First-principles data

the study of a defect (r2SCAN+rVV10, against HSE06's band edges) run on CuAu-ordered In0.5Ga0.5Sb, Co interstitial defect (Co_i) finished: defect formation energy at mid-gap under the most favorable growth conditions = 2.02 eV, interstitial formation energy at mid-gap (elemental reference) = 1.86 eV
r2SCAN+rVV10 run on Y4Ge3 [I-43d] finished: calculated density = 5.56 g/cc, formation energy ΔE_cp relative to the most competing phases = -31 meV per atom, cohesive energy E_c = 5.25 eV per atom, density of states at the Fermi energy = 0.06 per eV per atom
r2SCAN run on ScNi3As2 [C2/m, no. 12], S interstitial defect (S_i) finished: binding energy of a single interstitial S atom = -0.68 eV, relaxation volume of one S interstitial = 19.2 Å^3, change in total magnetic moment of the cell on adding one S atom = 0.00 Bohr magnetons
r2SCAN+rVV10 run on I-phase copper(I) tetrathiomolybdate finished: surface V_S formation energy = 2.99 eV
r2SCAN run on Ba3Pd2Zn [Pnma] finished: B_0 = 25 GPa
r2SCAN+U run on V4Si4O13 [P-1, no. 2] (remark: the crystal is unstable) finished: decomposition energy per O2 released = 4.49 eV per molecule
r2SCAN+rVV10 run on beta-germanium disulphide [P21/c, no. 14] finished: calculated density = 2.93 g/cc, formation energy ΔE_cp relative to the most competing phases = 8 meV per atom, cohesive energy E_c = 3.80 eV per atom [experimental value: density 2.935 g/cm³ (α (high-temperature form)); GeS2 (phase not stated): cohesive energy 3.63 eV per atom (heats of formation)]
r2SCAN run on ScTiP [P4/nmm, no. 129] finished: elastic shear modulus = 80 GPa, E-modulus = 197 GPa
r2SCAN run on Fe2Co13 [C2/m] finished: B_0 = 203 GPa
DD-RSH-CAM with spin-orbit coupling run on CdAl4As4S [Cm, no. 8] finished: computed DD-RSH-CAM direct–fundamental gap difference E_g,dir − E_g = 0.25 eV
r2SCAN+rVV10 run on Sc2HfN [Immm, no. 71] finished: net magnetization = 0.00 Bohr magnetons per atom
r2SCAN+rVV10 run on Zn3In2Te6 [C2] finished: formation enthalpy = -0.48 eV per atom
the study of a defect (r2SCAN+rVV10, against HSE06's band edges, with one trapped carrier's self-interaction removed) run on Zn3TeSe2 [Cc, no. 9], Sb replacing Se (SbSe) finished: defect formation energy at mid-gap under the most favorable growth conditions = 0.62 eV, ΔH_f of the defect at E_F = E_VBM + E_g/2 on its energetically preferred site, in its most favorable growth limit = 0.62 eV
RPBE run on Ag2SiTe2Se [Imm2, no. 44], (100) slab (remark: relaxed again to a volume 9% larger than its try's) finished: H adsorption energy (RPBE) = -0.03 eV, RPBE adsorption energy of OOH = 3.001 eV, RPBE adsorption energy difference ΔE_H − ΔE_OOH = -3.03 eV
HSE06 run on Ag16Ge7SiO24 [P1, no. 1] finished: net magnetization = 0.00 Bohr magnetons per atom
QSGW with the vertex run on tristrontium aluminate (Sr3Al2O6) [I4/mmm, no. 139] finished: E_g (QSGW with vertex corrections) = 5.50 eV, smallest direct gap in vertex-corrected quasiparticle self-consistent GW = 5.73 eV [experimental value: Sr3Al2O6 (Pa-3): band gap 6.3 eV]